DFT results

## initially clean amorphous InGaZnO₄ with 6.0 O atoms per nm² each replaced by 2 Cl, surface area of 1.16 nm² per cell
r2SCAN+rVV10 results
remark: a rebuilt layer, which a real surface needn't reach; from a provisional projection; one patch of a glass that a learned potential made
mean ICOHP of the intact back bonds to O before the modification (lifted surface Ga bonded to 3 Cl of the added atoms): -4.63 eV
mean ICOHP of the intact back bonds to O after the modification (lifted surface Ga bonded to 3 Cl of the added atoms): -4.89 eV

## hydroxylated anatase TiO₂(001) (4.7 terminal OH nm⁻²) after exchange of 4.7 OH nm⁻² for Cl, surface area of 1.28 nm² per cell
r2SCAN+rVV10 results
remark: from a provisional projection
mean ICOHP of the intact back bonds to O before the modification (surface Ti bonded to 1 Cl of the added atoms): -4.51 eV
mean ICOHP of the intact back bonds to O after the modification (surface Ti bonded to 1 Cl of the added atoms): -4.51 eV

## HBr/m-HfO₂(1̄11) at a coverage of 3.1 HBr per nm², starting from the clean surface, surface area of 1.31 nm² per cell
r2SCAN+rVV10 results
remark: a rebuilt layer, which a real surface needn't reach; from a provisional projection
mean ICOHP of the intact back bonds to O before the modification (surface Hf bonded to 1 Br of the added atoms): -4.57 eV
mean ICOHP of the intact back bonds to O after the modification (surface Hf bonded to 1 Br of the added atoms): -4.49 eV

## initially bare In₂O₃(111) slab in the bixbyite structure with 5.1 O/nm² removed and 2 Cl added in place of each, surface area of 1.78 nm² per cell
r2SCAN+rVV10 results
remark: a rebuilt layer, which a real surface needn't reach; from a provisional projection
mean ICOHP of the intact back bonds to O before the modification (surface In bonded to 3 Cl of the added atoms): -3.45 eV
mean ICOHP of the intact back bonds to O after the modification (surface In bonded to 3 Cl of the added atoms): -3.51 eV

## hydroxylated rutile SnO2(110), with 4.7 terminal OH and 4.7 bridging OH per nm², after adsorbing 1.6 HCl per nm², surface area of 1.29 nm² per cell
r2SCAN+rVV10 results
remark: from a provisional projection; sensitive to the slab's thickness
mean ICOHP of the intact back bonds to O before the modification (surface Sn bonded to 1 Cl of the added atoms): -4.54 eV
mean ICOHP of the intact back bonds to O after the modification (surface Sn bonded to 1 Cl of the added atoms): -4.64 eV

## clean (100) surface of MgO following HBr adsorption to a coverage of 2.8 molecules/nm², surface area of 1.41 nm² per cell
r2SCAN+rVV10 results
remark: a rebuilt layer, which a real surface needn't reach; from a provisional projection
mean ICOHP of the intact back bonds to O before the modification (lifted surface Mg bonded to 4 Br of the added atoms): -1.41 eV
mean ICOHP of the intact back bonds to O after the modification (lifted surface Mg bonded to 4 Br of the added atoms): -1.32 eV

## a rearranged form of amorphous SiO2 with F, after replacing 0.7 O per nm² by 2 F each, 1.45 nm² cell
r2SCAN+rVV10 results
remark: from a provisional projection; one patch of a glass that a learned potential made
mean ICOHP of the intact back bonds to O before the modification (surface Si bonded to 1 F of the added atoms): -8.97 eV
mean ICOHP of the intact back bonds to O after the modification (surface Si bonded to 1 F of the added atoms): -9.14 eV

## wurtzite ZnO(101̄0) with 6.0 H/nm² adsorbed on the bare surface, surface area of 1.34 nm² per cell
r2SCAN+rVV10 results
remark: from a provisional projection
mean ICOHP of the intact back bonds to O before the modification (surface Zn bonded to 1 H of the added atoms): -2.41 eV
mean ICOHP of the intact back bonds to O after the modification (surface Zn bonded to 1 H of the added atoms): -1.52 eV

## reconstructed, initially bare β-Ga₂O₃(010) surface with 2.9 HBr/nm² adsorbed, surface area of 1.37 nm² per cell
r2SCAN+rVV10 results
remark: from a provisional projection
mean ICOHP of the intact back bonds to O before the modification (surface Ga bonded to 1 Br of the added atoms): -5.59 eV
mean ICOHP of the intact back bonds to O after the modification (surface Ga bonded to 1 Br of the added atoms): -4.35 eV

## HCl-treated bixbyite Y₂O₃(111) (bare before treatment, 9.3 HCl/nm² adsorbed), surface area of 1.94 nm² per cell
r2SCAN+rVV10 results
remark: a rebuilt layer, which a real surface needn't reach; from a provisional projection
mean ICOHP of the intact back bonds to O before the modification (lifted surface Y bonded to 5 Cl of the added atoms): -4.23 eV
mean ICOHP of the intact back bonds to O after the modification (lifted surface Y bonded to 5 Cl of the added atoms): -2.91 eV

## hydroxylated α-Al₂O₃(0001) (15.3 μ-OH nm⁻²) after Br-for-OH substitution at 0.7 nm⁻², surface area of 1.37 nm² per cell
r2SCAN+rVV10 results
remark: from a provisional projection
mean ICOHP of the intact back bonds to O before the modification (surface Al bonded to 1 Br of the added atoms): -4.72 eV
mean ICOHP of the intact back bonds to O after the modification (surface Al bonded to 1 Br of the added atoms): -5.00 eV

## pristine m-ZrO₂(1̄11) after substitution of S for 3.0 O/nm², surface area of 1.33 nm² per cell
r2SCAN+rVV10 results
remark: from a provisional projection
mean ICOHP of the intact back bonds to O before the modification (surface Zr bonded to 1 S of the added atoms): -4.31 eV
mean ICOHP of the intact back bonds to O after the modification (surface Zr bonded to 1 S of the added atoms): -4.40 eV

## (010) surface of α-MoO₃ with 7.0 HF per nm² adsorbed on the clean surface, surface area of 1.29 nm² per cell
r2SCAN+rVV10 results
remark: a rebuilt layer, which a real surface needn't reach; from a provisional projection; the slab may be too thin
mean ICOHP of the intact back bonds to O before the modification (surface Mo bonded to 1 F of the added atoms): -5.58 eV
mean ICOHP of the intact back bonds to O after the modification (surface Mo bonded to 1 F of the added atoms): -6.74 eV